| Formula | Case | Theory | Remark | Initial-state Ga 1s core-level binding energy shift relative to the Ga average in the defect-free film [eV] | Change in the atom's initial-state Ga 1s binding energy on introducing the defect [eV] |
|---|---|---|---|---|---|
| gallium zinc oxide (amorphous, 5 Ga per 1 Zn) | Ga atom (bonded to 4 O; 3.71 Å from the defect) at an O vacancy holding one H (charge +1; as H on metal; the missing O was bonded to 3 Ga; nearest metals Ga at 1.8 Å, Ga at 2.1 Å, Ga at 2.9 Å, Ga at 3.1 Å and Ga at 3.7 Å) | DFT (r2SCAN) | not checked against measurements; a learned potential made the glass; includes a lasting rearrangement of the glass; without the cell's charged background, about 0.2 eV higher per unit of positive charge; with the core hole its sign may differ | -0.09 | -0.11 |
| amorphous Ga-Zn oxide (Ga:Zn = 1:1) | Ga atom (bonded to 4 O; 2.07 Å from the defect) at an O vacancy (charge +2; the missing O was bonded to 2 Ga and 1 Zn; nearest metals Ga at 2.0 Å, Ga at 2.1 Å, Zn at 2.5 Å, Ga at 3.3 Å and Ga at 3.4 Å) | DFT (r2SCAN) | not checked against measurements; a learned potential made the glass; without the cell's charged background, about 0.2 eV higher per unit of positive charge; with the core hole its sign may differ | 0.29 | 0.22 |
| amorphous mixed oxide of indium, gallium and zinc in the atomic proportions 1:4:1 | Ga atom (neighbours O at 1.81, 1.85, 1.86 and 1.89 Å; nearest metal In at 2.94 Å; 2.14 Å from the defect) at an O vacancy (charge +2; the missing O was bonded to 2 Ga and 1 Zn; nearest metals Ga at 2.1 Å, Ga at 2.4 Å, Ga at 2.8 Å, Ga at 3.0 Å and Zn at 3.2 Å) | DFT (r2SCAN) | not checked against measurements; a learned potential made the glass; without the cell's charged background, about 0.2 eV higher per unit of positive charge; with the core hole its sign may differ | 0.26 | 0.76 |